DFT results

Ru(0001), with a full layer of H in fcc hollows versus methylated amorphous SiO2 (a model of SiOCH), with 2.8 Si-CH3 and 1.4 OH per nm², initial uptake of bis(ethylcyclopentadienyl)ruthenium with no inhibitor, precursor at 10 Pa | transition-state theory on r²SCAN+rVV10 (no better than guessing on published processes) (remark: this method missed its lab check on sticking probabilities; first steps on ideal surfaces, not a film's selectivity; one patch of a glass that a learned potential made; the limits are for a further step that takes 1 s or no time; the slab may have a lower form; this approach missed its lab check on selectivity; uptake on H-covered Ru may be too high; uptake on SiOCH may be too high) | lower limit of log10 of the uptake rate on H-covered Ru over that on SiOCH (150 °C): 5.6 | upper limit of log10 of the uptake rate on H-covered Ru over that on SiOCH (150 °C): 9.5
reaction CoCl2* + Zn* → CoCl* + ZnCl* on the Co(0001) surface | optB88-vdW//rev-vdW-DF2 (remark: the same calculation in rev-vdW-DF2 missed its lab check; the saddle is only one stage's, and another may be higher; DFT didn't follow the whole path; the saddle is mainly another motion than the bond's breaking) | transition-state energy relative to the separately adsorbed reactants: 0.38 eV
reaction N(CH3)2* → CH3NCH2* + H* on Si-terminated tetragonal MoSi2(112) precovered with 1.6 N(CH3)2 per nm², 1.24 nm² cell | harmonic transition-state theory on rev-vdW-DF2 (remark: this method missed its lab check on clean surfaces' barriers) | log10 k_fwd (s⁻¹) at 200 °C: 1.7 | log10 k_fwd (s⁻¹) at 300 °C: 3.7 | log10 k_fwd (s⁻¹) at 400 °C: 5.0 | log10 of the reverse rate constant in s⁻¹ at 300 °C, per site at unit coverages: 6.5
gas-phase dissociative ionization e⁻ + SnH2(thf) → SnH(thf) + H⁺ + 2 e⁻, thf: tetrahydrofuran | PBE0-D3(BJ)//ωB97X-D3(BJ) (remark: not checked against measurements) | thermochemical threshold at 0 K: 16.28 eV
MoOCl4(ads) → MoCl4(ads) + O(ads) on Mo(110) at a NH precoverage of 5.3 nm⁻², 1.12 nm² cell | harmonic transition-state theory on optB88-vdW//rev-vdW-DF2 (remark: the same calculation in rev-vdW-DF2 missed its lab check on clean surfaces' barriers; the layer rearranges into a higher form than its reference, and a lower one may exist; a pose with a barely broken bond is lower; an adsorbed state may be short-lived; it may split as it lands; may be too fast, as any rise to the separated fragments isn't counted) | log10 k_fwd (s⁻¹) at 200 °C: 10.8 | log10 k_fwd (s⁻¹) at 300 °C: 11.1 | log10 k_fwd (s⁻¹) at 400 °C: 11.3
gaseous CrBr, name: chromium monobromide | ωB97M-V//ωB97X-D3(BJ) (remark: a ground state's spin is unsure) | E(anion//anion) − E(anion//neutral): -0.10 eV
gas-phase reaction Zr(tBu)Cl3 → ZrHCl3 + Me2C=CH2 | ωB97M-V//PBE0-D3(BJ) (remark: not checked against measurements) | HTS − H_reactants at 298 K, single step: 118.5 kJ mol⁻¹ | single-step Gibbs free energy barrier at 298 K and 1 bar: 120 kJ mol⁻¹ | single-step Gibbs free energy barrier at 500 K and 1 bar: 120 kJ mol⁻¹ | single-step Gibbs free energy barrier at 700 K and 1 bar: 119 kJ mol⁻¹
pristine Ru(0001), tricarbonyl(trimethylenemethane)ruthenium adsorbed on a full inhibitor layer of N,N-dimethylaniline (bound by PhNMe2 → C8H10N* + ½ H2; 1.9 per nm²), less one molecule per cell,, 1.57 nm² cell | r²SCAN+rVV10 | nearest-neighbour distance from the molecule's C to surface Ru: 2.20 Å | z(Ru, precursor) − z(top heavy atom, undisturbed layer): 0.9 Å | Bader net charge of the adsorbate: -0.34 e
adsorbed cobalt cluster of 6 atoms on graphene, lowest form found, unreacted with the surface | DFT-PBEsol (remark: the same calculation in r2SCAN+rVV10 missed its lab check) | energy gain per atom on clustering of isolated adatoms (positive if clustering is favourable): 1.71 eV | energy required to detach a single atom from the cluster onto the bare surface as an isolated adatom: 3.18 eV | E_f/atom, referenced to the bulk metal: 2.35 eV | Eb/n relative to isolated gas-phase atoms (positive = bound): 3.47 eV | reaction energy for dissociation into adsorbed fragments of 4 and 2 atoms: 3.43 eV | reaction energy for dissociation into adsorbed fragments of 3 and 3 atoms: 3.38 eV
the reaction CH3CH2CH2* → CH3CH2CH* + H* on Si-terminated IrSi(011) (axes b < a < c) | optB88-vdW//rev-vdW-DF2 (remark: not checked against measurements) | energy change of the surface reaction, each species adsorbed on its own: 0.67 eV
cleavage of the ReBr4–Br bond in gas-phase ReBr5 | ωB97M-V//ωB97X-D3(BJ) (remark: not checked against measurements; far from the other functionals) | BDE at 0 K: 1.82 eV
MoF on Si-terminated Mo3Si(110) | optB88-vdW//rev-vdW-DF2 (remark: the same calculation in rev-vdW-DF2 missed its lab check) | energy of formation from Mo(s), HF(g) and H2(g): -0.54 eV
4H-SiC (space group P63mc), Zn on the Si site, on the 2b site with 4 C neighbours at a mean 1.89 Å | hybrid DFT (HSE06) (remark: a charge may not be stable) | highest stable charge state: 1 e | lowest stable charge state q: -2 e
an isolated pair of neutral Ca and Y atoms, lowest electronic state found, relative to the separate atoms | scalar-relativistic PBE0 (remark: not checked against measurements) | pair interaction energy at an interatomic distance of 1.2 Å: 62.71 eV | pair interaction energy at an interatomic distance of 1.3 Å: 43.13 eV | pair interaction energy at an interatomic distance of 1.4 Å: 29.82 eV | pair interaction energy at an interatomic distance of 1.5 Å: 20.66 eV | pair interaction energy at an interatomic distance of 1.6 Å: 14.32 eV | pair interaction energy at an interatomic distance of 1.8 Å: 6.973 eV
gas-phase dissociation BMe(OH)⁺ → BMe + OH⁺ | ωB97M-V//ωB97X-D3(BJ) (remark: not checked against measurements) | 0 K dissociation energy: 12.02 eV
gas-phase dissociation Mo(C2Me2)(CO)4 → Mo(C2Me2)(CO)3 + CO, C2Me2: 2-butyne | PBE0-D3(BJ)//ωB97X-D3(BJ) (remark: not checked against measurements) | BDE at 0 K: 1.77 eV